non-crystalline In-Zn oxide of metal composition In:Zn = 2:1, O atom (neighbours Zn at 1.96 Å (which has 5 O), In at 2.07 Å (5 O), In at 2.25 Å (6 O), In at 2.30 Å (6 O)), defect-free, quenched sample 5, 1 eV broadening, energy scale calibrated to ZnO's measured peak / LAK with a full core hole on r²SCAN geometries (remark: not checked against measurements; a learned potential made the glass) / peak cross-section of the O K-edge absorption (1st of 4 peaks) 0.93 Mb / peak cross-section of the O K-edge absorption (2nd of 4 peaks) 0.70 Mb / peak cross-section of the O K-edge absorption (3rd of 4 peaks) 0.41 Mb / peak cross-section of the O K-edge absorption (4th of 4 peaks) 0.37 Mb